Task: estimate the HSE06 on r²SCAN geometries result for an In atom (bonded to 6 O; to 5 O without the defect; 3.65 Å from the defect) at an O vacancy holding two H (charge 0; as two H on metals; the missing O was bonded to 1 In and 2 Ga; nearest metals Ga at 1.8 Å, In at 2.2 Å, Ga at 2.4 Å, Ga at 3.4 Å and Ga at 3.8 Å) in amorphous phase of In-Ga-Zn-O with 2:3:1 cation stoichiometry (remark: such values missed their lab check, which had only other elements; a learned potential made the glass).
Answer: C_Q (e²qQ/h) of ¹¹⁵In -340 MHz

Q: What does r2SCAN give for an In atom (bonded to 6 O; 2.67 Å from the defect) at interstitial H (charge +1; as a hydroxyl; nearest metals Zn at 2.4 Å, In at 2.6 Å, In at 2.7 Å, In at 2.7 Å and Zn at 3.0 Å) in amorphous oxide of In and Zn in the atomic ratio 2:1 (remark: such values missed their lab check, which had only other elements; a learned potential made the glass; includes a lasting rearrangement of the glass)?
A: The C_Q (e²qQ/h) of ¹¹⁵In is -130 MHz and the electric field gradient asymmetry parameter is 0.63.

Q: What does LAK on r²SCAN geometries give for an In atom (bonded to 5 O at 2.08 to 2.16 Å) in amorphous oxide of In and Ga in the atomic ratio 2:1 (defect-free, quenched sample 7) (remark: such values missed their lab check, which had only other elements; a learned potential made the glass)?
A: The C_Q (e²qQ/h) of ¹¹⁵In is 117 MHz.

Q: What does LAK on r²SCAN geometries give for an In atom (bonded to 5 O at 2.06 to 2.16 Å) in amorphous phase of In-Ga-Zn-O with 3:2:1 cation stoichiometry (defect-free, quenched sample 6) (remark: such values missed their lab check, which had only other elements; a learned potential made the glass)?
A: The C_Q (e²qQ/h) of ¹¹⁵In is 164 MHz.